α-Al2O3 [R-3c], Ge migration by the vacancy mechanism, path: the lowest for long-range travel within one plane, on Al's site, paired with a vacancy of Al, charge -2 by r2SCAN meta-GGA (remark: a rival form or path lies close; not checked against measurements) → migration volume (positive if pressure raises the barrier) 2.0 Å3, strain derivative of the migration barrier for biaxial strain in the (001) plane (tensile positive) 78 meV/%, lowest (signed) strain coefficient of the migration energy among orientations, under uniaxial tension along [100] -19 meV/%, (∂Em/∂ε)_max over orientations, uniaxial stress along [100], tension positive 71 meV/%
C at the Ir(111)/α-quartz SiO2(0001) coincidence interface with O-terminated SiO2, one solute atom per 0.83 nm², matched at 13:4 surface cells, rotated by 13.9°, SiO2 strained by -0.4% and -0.4% by GGA-PBEsol (remark: not checked against measurements; an idealized interface, with no sites tried inside the SiO2; the partner has distorted; a lower, rearranged form isn't counted) → solute binding energy at the most stable site relative to an interstitial site in bulk Ir, negative if bound -2.07 eV
vacuum-separated HfO2 (011) slab containing 8 cation planes and constructed from the non-centrosymmetric orthorhombic structure (space group Pca2_1), polar axis c, with 1 × (O replaced by N on the positive face and O replaced by F on the negative face) per 37 Å² cell by r2SCAN+rVV10 (remark: not checked against measurements) → interlayer spacing between cation layers 1 and 2 (numbered from the positively polarized surface) 1.272 Å, interlayer spacing between cation layers 2 and 3 (numbered from the positively polarized surface) 2.001 Å, interlayer spacing between cation layers 3 and 4 (numbered from the positively polarized surface) 1.716 Å, interlayer spacing between cation layers 4 and 5 (numbered from the positively polarized surface) 1.823 Å, interlayer spacing between cation layers 5 and 6 (numbered from the positively polarized surface) 1.740 Å, interlayer spacing between cation layers 6 and 7 (numbered from the positively polarized surface) 1.860 Å
reaction Ir(C2H4)2(acac)(g) + 0.05072 (CH3)3CNH2(g) → Ir(s) + 19/23 Hacac(g) + 0.2246 CH3CCH(g) + 2 C2H4(g) + 0.05072 HCN(g) + 8/23 CO(g), Hacac: acetylacetone (enol), acac: acetylacetonate by optB88-vdW//rev-vdW-DF2 (remark: this method missed its lab check, putting depositions too far uphill) → ΔE_rxn (electronic) 0.71 eV, reaction free energy at 200 °C with each gas at 1 bar -1.35 eV, reaction free energy at 300 °C with each gas at 1 bar -1.74 eV, reaction free energy at 400 °C with each gas at 1 bar -2.12 eV
SiHBr on the Si-terminated (110) surface of Mo3Si by optB88-vdW//rev-vdW-DF2 (remark: the same calculation in rev-vdW-DF2 missed its lab check; some starts fell apart, so it may be short-lived) → formation energy taking SiH4(g), HBr(g) and H2(g) as reference states -1.76 eV
[Ni(H2O)6]²⁺ + C2H3N ⇌ [Ni(C2H3N)(H2O)5]²⁺ + H2O in water, ligand, in any protonation state: acetonitrile by ωB97M-V/C-PCM//B3LYP-D4 with no outer waters (remark: the same calculation in ωB97M-V/SMD missed its lab check) → log K for binding at 25 °C -0.2
adsorbate-free Ru(0001), reaction Co(C5H5)(CO)* → Co(C5H5)* + CO* (further dissociation; following CoCp(CO)2 → Co(C5H5)(CO)* + CO*; the grafted Co is bonded to three Ru of the surface), 1.01 nm² cell by r2SCAN+rVV10 (remark: not checked against measurements; a structure isn't fully relaxed) → Ea 0.40 eV, reverse activation energy 0.11 eV
hydrogenated amorphous silicon carbonitride (SiCN:H) with 21% H (modelled as Si46N32C26H28), one CH4 molecule, at one cell's lowest site, centred 2.16 Å from the nearest atom of the undisturbed glass, closest contact H to H 1.79 Å, at rest by r2SCAN+rVV10 (remark: the glass is a bond-switching model; for the intact gas, which may also react with the glass) → guest harm. vib. freq. (13th highest, glass fixed) 250 cm-1, guest harm. vib. freq. (14th highest, glass fixed) 220 cm-1, guest harm. vib. freq. (15th highest, glass fixed) 190 cm-1
bare (110) face of RuAl, Co atom (in C10H9Co2O4; bonded to 4 C and Co, and to 2 Al and Ru of the surface) of reacted dicobalt hexacarbonyl tert-butylacetylene (split into C10H9Co2O4 (on Al and Ru), 2 × CO (on Ru) and H (on Ru)), coverage 1.00 per nm² by r2SCAN ΔSCF on r2SCAN+rVV10 geometries (remark: its lab check passed, but had no case like this; its calibration, in a metal, may not carry over; other products may be lower; less sure for a transition metal in a compound) → Co 2p3/2 core-level binding energy (CLBE, Fermi-level reference, aligned to one measured peak) 779.44 eV
a-InGaZnO (In:Ga:Zn = 5:1:6), In atom (bonded to 4 O; to 5 O without the defect; 2.49 Å from the defect) at an O vacancy holding one H (charge +1; as H on metal; the missing O was bonded to 1 In, 1 Ga and 1 Zn; nearest metals Ga at 1.8 Å, Zn at 2.0 Å, In at 2.5 Å, Zn at 3.3 Å and In at 3.8 Å) by LAK on r2SCAN geometries (remark: such values missed their lab check, which had only other elements; a learned potential made the glass; the sign means little, as η is near 1) → indium-115 quadrupolar coupling C_Q -251 MHz
dimerized Si(100) slab (2×1 reconstruction, one terminal H per dimer atom), band of the Si-Si stretch of Si bonded to C, two O and Si (mixed with the motion of the slab's own bonds; one mode per cell) at the reacting site after the step Si-H* + Si(nPr)(OMe)3 → Si-Si(nPr)(OMe)2* + MeOH, 1.2 nm² cell by rev-vdW-DF2 (remark: the product may have lower forms) → d_avg of the bonds involved in the stretching mode 2.366 Å
pair of neutral Rb and Re atoms in vacuum, lowest electronic state found, head-on collision, by centre-of-mass energy by scalar-relativistic MP2 (remark: not checked against measurements; lacks spin-orbit coupling, which matters here) → distance of closest approach r0 at E = 10 eV 1.739 Å, distance of closest approach r0 at E = 30 eV 1.473 Å, distance of closest approach r0 at E = 100 eV 1.184 Å
amorphous InGaZnO4 of low density (5.53 g/cm³), Ga atom (bonded to 4 O; 3.97 Å from the defect) at interstitial H (charge -1; as H on metal; nearest metals Zn at 1.7 Å, Zn at 1.7 Å, Ga at 3.3 Å, Zn at 3.5 Å and In at 3.7 Å) by r2SCAN meta-GGA (remark: such values missed their lab check; a learned potential made the glass; usually not the lowest form at this charge) → ⁷¹Ga QCC (C_Q) -15.1 MHz, quadrupolar asymmetry parameter ηQ 0.25
monoclinic ZrO2, O-H pair (O_i–H_i), charge +1, on the O site with 3 Zr at 2.05 to 2.16 Å, atom: Zr with 8 O at 2.08 to 2.29 Å, 2.2 Å from the defect by r2SCAN meta-GGA → ground-state Bader charge of Zr 2.67 e, change in Zr Bader charge relative to the perfect crystal 0.01 e
zinc-blende GaP, Na at an interstitial site (Na_i), in the lowest form on its migration path by r2SCAN meta-GGA (remark: a rival form or path lies close; not checked against measurements) → elastic dipole P at charge +1, Fermi level at the valence band maximum, with Pij = P δij (positive for expansion of the host) 8.6 eV
a-InGaZnO (In:Ga:Zn = 4:2:3), O atom (of a hydroxyl; neighbours Ga at 1.95 Å (which has 3 O), Zn at 2.26 Å (4 O), In at 2.35 Å (5 O); H at 1.022 Å; 1.02 Å from the defect) at interstitial H (charge -1; as a hydroxyl; nearest metals Zn at 2.3 Å, Ga at 2.3 Å, Zn at 2.6 Å, Zn at 2.7 Å and In at 2.7 Å) by LAK on r2SCAN geometries (remark: such values missed their lab check; a learned potential made the glass; metals trap two of the electrons, and in HSE06 such forms are almost never as stable as charge +1) → oxygen-17 quadrupolar coupling C_Q -2.81 MHz, quadrupolar asymmetry parameter ηQ 0.27
sinoite (Si2ON2), La-for-Si substitution (La_Si) by G₀W₀@r2SCAN + r2SCAN relaxation energies (remark: the carriers may be the host's own; less sure for a partly filled d or f shell; a charge may not be stable; the host's gap may be too narrow; not converged with the cell's size; not checked against measurements) → transition level ε(-/2-) measured from the VBM 7.01 eV
low quartz (SiO2), Ag-for-Si substitution (Ag_Si), in its lowest form at each charge by DD-r2SCAN (remark: not checked against measurements) → acceptor ionization energy (0/-) 4.03 eV
SiH3OC(CH3)(CHC(CH3)(O)) adsorbed on Sc/Si-terminated ScSi(010) (axes c < a < b) by r2SCAN+rVV10//rev-vdW-DF2 (remark: the same calculation in rev-vdW-DF2 missed its lab check on binding energies; the program warned about an electronic state; a lower, chelated state may have been missed) → ΔG of adsorption at 200 °C and a pressure of 10 Pa, harmonic adsorbate model -2.15 eV, ΔG of adsorption at 300 °C and a pressure of 10 Pa, harmonic adsorbate model -1.82 eV, ΔG of adsorption at 400 °C and a pressure of 10 Pa, harmonic adsorbate model -1.50 eV
N_O defect in a-In-Zn-O (In/Zn = 2/1), at an O site originally bonded to In at 2.05 Å, In at 2.10 Å, In at 2.20 Å, In at 2.34 Å by HSE06 hybrid DFT (remark: a learned potential made the glass; not checked against measurements, and a related check on crystals missed; one site in one model) → reaction energy for filling the oxygen vacancy with ½N2 (charge state 0 → -1, Fermi level at the CBM, negative if favorable) 2.31 eV, reaction energy for filling the oxygen vacancy with ½N2 (charge state +2 → -1, Fermi level at the CBM, negative if favorable) 3.98 eV
reaction Ta(CH3)3Cl2(g) + 4 [Al(CH3)2Cl]2(g) → Al3Ta(s) + 5 Al(CH3)Cl2(g) + 14 CH3(g) by RPBE//rev-vdW-DF2 (remark: this method missed its lab check, putting depositions too far uphill) → ΔE_rxn (electronic) 25.53 eV, reaction free energy at 200 °C with each gas at 1 bar 14.25 eV, reaction free energy at 300 °C with each gas at 1 bar 12.22 eV, reaction free energy at 400 °C with each gas at 1 bar 10.22 eV
bare (010) surface of NiSi (space group Pnma, b < a and b < c), surface Ni atom (bonded to 4 Si, and to C and Zn of the adsorbate; 0.3 Å above the adsorbate-free surface's top heavy atom) beside intact adsorbed ZnMe2, coverage 0.89 per nm² by r2SCAN on r2SCAN+rVV10 geometries (remark: the thin slab distorts; the surface is metastable, as it has a lower form; at best metastable, as a reacted form is lower) → ground-state Bader charge of Ni -0.27 e, Bader charge of Ni with the core hole (hole charge included) 0.07 e
bare (010) surface of β-Ga2O3, reaction Ga(acnac)2* + Hacnac(g) → Ga(acnac)3* + H* (on O) (acnac = 4-iminopent-2-en-2-olate) at a top Ga atom (originally bonded to 3 O), 1.37 nm² cell by rev-vdW-DF2//r2SCAN+rVV10 (remark: not checked against measurements; a state may be metastable; crowded by its periodic images; the surface is metastable, as it has a lower form) → energy change on ligand uptake -0.81 eV
H-terminated Si(100)-(2×1) (one H per dimer atom) vs. a-SiO2 (4.1 OH/nm²), initial uptake of Mo(C6H6)2 with no inhibitor, precursor at 10 Pa by transition-state theory on r2SCAN+rVV10 (no better than guessing on published processes) (remark: this method missed its lab check on sticking probabilities; first steps on ideal surfaces, not a film's selectivity; one patch of a glass that a learned potential made; the limits are for a further step that takes 1 s or no time; the slab has a lower form; this approach missed its lab check on selectivity; uptake on H-terminated Si is rough; uptake on SiO2 may be too low) → lower bound on log10 of the ratio of the uptake rate on H-terminated Si to that on SiO2 at 150 °C -12.3, lower bound on log10 of the ratio of the uptake rate on H-terminated Si to that on SiO2 at 250 °C -9.7, lower bound on log10 of the ratio of the uptake rate on H-terminated Si to that on SiO2 at 350 °C -7.9, upper bound of log₁₀ of the uptake rate on hydrogen-terminated silicon relative to SiO2 at 150 °C -9.4, upper bound of log₁₀ of the uptake rate on hydrogen-terminated silicon relative to SiO2 at 250 °C -4.7, upper bound of log₁₀ of the uptake rate on hydrogen-terminated silicon relative to SiO2 at 350 °C -1.6
pair of neutral O and Ta atoms in vacuum, lowest electronic state found, relative to the separate atoms by scalar-relativistic PBE0 (remark: not checked against measurements) → potential energy of interaction with the atoms 0.2 Å apart 9169.4 eV, potential energy of interaction with the atoms 0.25 Å apart 5601.2 eV, potential energy of interaction with the atoms 0.3 Å apart 3634.2 eV, potential energy of interaction with the atoms 0.35 Å apart 2425.0 eV, potential energy of interaction with the atoms 0.4 Å apart 1664.6 eV, potential energy of interaction with the atoms 0.45 Å apart 1177.8 eV
NiAl(110) slab, initially bare, with H surface coverage of 26.0 atoms per square nanometre, removal of one surface atom as Ni(g), 0.92 nm² cell by RPBE//r2SCAN+rVV10 (remark: not checked against measurements; a rebuilt layer, which a real surface needn't reach; an upper bound) → energy of removal at the most favourable site found, using surface ligands where any are needed 4.71 eV
defect complex of an oxygen vacancy and an added hydrogen atom near the a-Al2O3/a-In3GaZn2O8 heterointerface, 1.3 Å into the amorphous In3GaZn2O8 from interface 1 by HSE06 hybrid DFT (remark: one site in one model; one charge is only metastable; the passivant doesn't stay bonded at the defect; includes a wider rearrangement of the stack; this method missed its lab check) → +3/+2 CTL referenced to the VBM of amorphous In3GaZn2O8 3.43 eV
reaction Mo((CH3)3CN)2(N(CH3)2)2* + O* → Mo((CH3)3CN)2(CH3NCH2)(N(CH3)2)* + OH* on Mo(321) by harmonic transition-state theory on r2SCAN+rVV10//rev-vdW-DF2 (remark: the same calculation in rev-vdW-DF2 missed its lab check on barriers; only an estimate, as no saddle converged) → log10 of the forward rate constant in s⁻¹ at 200 °C, per site at unit coverages 2.0, log10 of the forward rate constant in s⁻¹ at 300 °C, per site at unit coverages 3.7, log10 of the forward rate constant in s⁻¹ at 400 °C, per site at unit coverages 5.0, log₁₀(k_−1/s⁻¹), reverse step, per site with θ = 1 for each reacting adsorbate, T = 300 °C -2.9
amorphous InGaO_x (In/Ga = 1/5), Ga atom (bonded to 4 O; 3.95 Å from the defect) at interstitial H (charge +1; as a hydroxyl; nearest metals In at 2.4 Å, Ga at 2.5 Å, In at 2.6 Å, Ga at 3.0 Å and Ga at 3.4 Å) by r2SCAN meta-GGA (remark: such values missed their lab check; a learned potential made the glass; the sign means little, as η is near 1) → ⁷¹Ga QCC (C_Q) -3.1 MHz, quadrupolar asymmetry parameter ηQ 0.94
bare TiN(100), bis(ethylcyclopentadienyl)ruthenium adsorbed on a full inhibitor layer of HCOOH (bound by HCOOH → CHO2* + ½ H2; 5.6 per nm²), less one molecule per cell,, 1.78 nm² cell by optB88-vdW//r2SCAN+rVV10 (remark: not checked against measurements) → molecular E_ads, negative for exothermic adsorption -1.09 eV
the gas-phase dissociative ionization e⁻ + TiCl4(PMe3) → TiCl4⁺ + PMe3 + 2 e⁻ by B2GP-PLYP-D3(BJ)//ωB97X-D3(BJ) (remark: not checked against measurements) → Eth (thermochemical, 0 K) 12.25 eV
gas-phase dissociative electron attachment e⁻ + GaMe2(nPr) → GaMe2⁻ + nPr by B2GP-PLYP-D3(BJ)//ωB97X-D3(BJ) (remark: not checked against measurements) → Eth (thermochemical, 0 K) 2.10 eV